Calculated properties

We ran rVV10 on a two-dimensional crystal of ZrSnS2Se2 (C2/m) (1-layer-thick film) (remark: doubtful) and found that its electron work function is 6.33 eV. When a (110)-oriented surface of Ti3NSe (Cmcm) (12.2 Å thin film) is calculated with r2SCAN, the electron work function is 3.57 eV. When a (110)-oriented surface of HfTa3WC5 (I4mm) (4.5 Å thin film) is calculated with HSE12s, the electron work function is 3.29 eV. When the (100) surface of Sr2SnSb2 (P4/mbm) (12.3 Å film) is calculated with HSEsol+SOC, the electron work function is 2.96 eV. We ran HISS on a (010)-oriented surface of Sr3In4Al2 (C2/m) (9.7 Å thin film) and found that its electron work function is 3.70 eV. When a (101)-oriented surface of Ba3Mg2 (P4/mmm) (12.6 Å thin film) is calculated with r2SCAN, the electron work function is 2.67 eV. We ran r2SCAN on a (10-10)-oriented surface of ZrTaAlC (P6_3mc) (5.5 Å thin film) and found that its electron work function is 4.26 eV. When a (10-10)-oriented surface of RuCo3 (P-3m1) (4.4 Å thin film) is calculated with r2SCAN, the electron work function is 4.83 eV. When a (001)-oriented surface of HfVGe (P4/nmm) (21.6 Å thin film) is calculated with PBEsol, the electron work function is 3.07 eV. We ran PBEsol on the (10-10) surface of PdNi2 (P-3m1) (9.0 Å film) and found that its electron work function is 4.97 eV. When a (100)-oriented surface of BaAg3In (I4mm) (7.5 Å thin film) is calculated with HSE06, the electron work function is 3.43 eV. When a (110)-oriented surface of MgPdAuZn (F-43m) (11.1 Å thin film) is calculated with PBEsol, the electron work function is 4.40 eV. When a (110)-oriented surface of Nb2CN (Cmc2_1) (4.1 Å thin film) is calculated with HSE06, the electron work function is 2.66 eV. We ran optB88-vdW on a (110)-oriented surface of Y8C4Bi (C2/m) (6.9 Å thin film) and found that its electron work function is 2.23 eV. We ran PBEsol on the (11-20) surface of Hf3ZrBi2P2 (P3m1) (3.8 Å film) and found that its electron work function is 4.49 eV. When a (100)-oriented surface of GaSb (I-4m2) (10.9 Å thin film) is calculated with HSE06, the electron work function is 4.47 eV. As measured, GaSb (F-43m) has a work function of 4 eV (single crystal, (100) face, p-type). We ran PBEsol on a (010)-oriented surface of RhCoCuAl3 (Amm2) (8.3 Å thin film) and found that its electron work function is 4.78 eV. We ran r2SCAN on the (100) surface of CaRuGa2 (Pnma) (3.7 Å film) and found that its electron work function is 3.88 eV. We ran r²SCAN+rVV10 on a (100)-oriented surface of Ti5Si (Cmmm) (9.8 Å thin film) and found that its electron work function is 4.02 eV. We ran rev-vdW-DF2 on a (110)-oriented surface of Tl2WCl4Br2 (C2/m) (11.4 Å thin film) and found that its electron work function is 4.66 eV. When a thin film exposing the (101) face of Ti5Sb3 (ca. 7 Å thick, outermost titanium exchanged for hafnium) is calculated with PBEsol, the electron work function is 3.86 eV. We ran r²SCAN+SOC on a (0001)-oriented surface of TaZn3 (P6_3/mmc) (11.1 Å thin film) and found that its electron work function is 4.28 eV. We ran r2SCAN on the (110) surface of Mg3ZrPt2 (Pmc21) (3.7 Å film) and found that its electron work function is 3.83 eV. When the (001) surface of AuSb (Pnma) (11.2 Å film) is calculated with HSE06, the electron work function is 4.83 eV.